DFT results

At the r2SCAN level, B segregant at the O-terminated Rh(111)/SiO2(0001) coincidence interface (SiO2 as α-quartz) (areal solute density 1/0.81 nm⁻², commensurate 13:4 surface cells, θ = 13.9°, ε(SiO2) = -1.5%, -1.5%) (remark: not checked against measurements; an idealized interface, with no sites tried inside the SiO2) shows a solute binding energy at the most stable site relative to an interstitial site in bulk Rh, negative if bound of -2.03 eV.